HSE06 predicts that the (100) facet of Rh₂O₃(II) (14.5 Å film) has a surface energy γ of 1.42 J/m2.
PBEsol predicts that a N-on-O substitution (NO) in double perovskite UMgBa₂O₆ (1 in 18) has a net spin magnetic moment per cell of 1 Bohr magnetons and a maximum local spin moment of 0.300 Bohr magnetons.
LDA gives W₃MoMg₄N₈ in #44 (remark: doubtful: it includes the strain energy of another functional's geometry) a heat of formation of -1.54 eV atom⁻¹.
r2SCAN gives V substituting for Ga in wurtzite GaN in P63mc (1 in 24) a substitutional energy of 0.01 eV.
LDA gives Al₄Ga₃P₄As₃ in #160 a theoretical largest energy gap near the Fermi level of 1.129 eV and a theoretical energy of the lowest unoccupied state relative to the highest occupied state of 1.129 eV.
vdW-DF-C09 gives a (100)-cut slab of AlCo₂Ti (about 9 Å thick (on the ordered crystal's own axes), with Ga for the outermost Al) (remark: doubtful: the cells may be in different spin or electronic states, so their differences needn't come from the stated change) a magnetic moment per atom of 0.11 μ_B/atom.
mBEEF predicts that Al₄Pt₄Sr₃ in #121 has a density of states within about 0.4 eV of the Fermi energy of 0.441 states/eV per atom.
PBEsol predicts that a Na-on-Zn substitution (NaZn) in lithium niobate-type ZnGeO₃ (1 in 8) has a substitutional energy of 1.43 eV.